Calculated properties

Within r2SCAN, a neutral vacancy on the vanadium sublattice (6-fold site) in monoclinic V₅GaGe₂ in C2/c, monoclinic (32-atom supercell) is found to have a mean outward displacement of first-shell atoms from the defect site of -0.098 Å and a max. displacement of host atoms of 0.162 Å.
A neutral Se vacancy (site 6 of 6) in Ga7AlSe6S2 in P3m1 (48-atom cell) was studied in r²SCAN+D3(BJ), where its mean outward displacement of first-shell atoms from the defect site equals -0.336 Å and its max. displacement of host atoms equals 0.341 Å.
Within r²SCAN+rVV10, neutral tellurium on the molybdenum site (site 2 of 2) in triclinic WMo₂VTe₈ in P1, triclinic (24-atom supercell) (remark: doubtful) is found to have a mean outward displacement of first-shell atoms from the defect site of 0.268 Å and a max. displacement of host atoms of 0.415 Å.
Within HSE06, neutral mercury on the zinc site (site 3 of 3) in trigonal Hg₃Zn₃S₂Se₄ in P3m1, trigonal (48-atom supercell) is found to have a mean outward displacement of first-shell atoms from the defect site of 0.145 Å and a max. displacement of host atoms of 0.180 Å.
Within r2SCAN, a neutral vacancy on the yttrium sublattice (next to 2 Pd and 2 Se) in orthorhombic Y₇Pd₂Se₂ in Imm2, orthorhombic (33-atom supercell) is found to have a mean outward displacement of first-shell atoms from the defect site of 0.068 Å and a max. displacement of host atoms of 0.177 Å.
A neutral vacancy on the chlorine sublattice (site 1 of 3) in triclinic HMnCl₃ in P1̄, triclinic (30-atom supercell) was studied in r²SCAN+rVV10 (remark: not the ground state), where its mean outward displacement of first-shell atoms from the defect site equals -1.582 Å and its max. displacement of host atoms equals 1.905 Å.
A neutral vacancy on the cadmium sublattice in tetragonal CuCd₂GaTe₄ in I4̄2m, tetragonal (32-atom supercell) was studied in r2SCAN, where its mean outward displacement of first-shell atoms from the defect site equals -0.232 Å and its max. displacement of host atoms equals 0.232 Å.
A neutral vacancy on the nitrogen sublattice (site 4 of 6) in monoclinic Ga₂B₅N₆As in Cm, monoclinic (42-atom supercell) was studied in r2SCAN, where its mean outward displacement of first-shell atoms from the defect site equals -0.369 Å and its max. displacement of host atoms equals 1.602 Å.
Within r2SCAN, neutral aluminum on the molybdenum site in tetragonal Ti₄MoAl₃ in P4/mmm, tetragonal (32-atom supercell) (remark: doubtful: a label or description may not fit the structure that was computed) is found to have a mean outward displacement of first-shell atoms from the defect site of 0.002 Å.
Neutral gallium on the antimony site (site 3 of 3) in orthorhombic Ga₅AlP₃Sb₃ in Pmm2, orthorhombic (24-atom supercell) was studied in r2SCAN, where its mean outward displacement of first-shell atoms from the defect site equals -0.124 Å and its max. displacement of host atoms equals 0.134 Å.
A neutral vacancy on the potassium sublattice in tetragonal K₂TeI₄ in I4/mmm, tetragonal (28-atom supercell) was studied in r2SCAN, where its mean outward displacement of first-shell atoms from the defect site equals 0.050 Å and its max. displacement of host atoms equals 0.127 Å.
Within r2SCAN, neutral gold on the yttrium site in hexagonal Mg₃Y₃Au₂Ga in P6̄2m, hexagonal (27-atom supercell) is found to have a mean outward displacement of first-shell atoms from the defect site of -0.102 Å and a max. displacement of host atoms of 0.537 Å.